Q: What does B3LYP-D4/C-PCM give for the first intermediate in the aqueous cleavage of the Ga-O bond of Ga(OH)2(H2O)-OSi(OH)3 (a cluster model of a silicate of Ga) by H3PO4 (3 further explicit waters, etchant at 1 mol/L, a path on which the metal first binds the new group; at this point: with the bond whole and a new group other than water on the metal)?
A: The length of the Ga–O bond to the leaving group is 1.837 Å.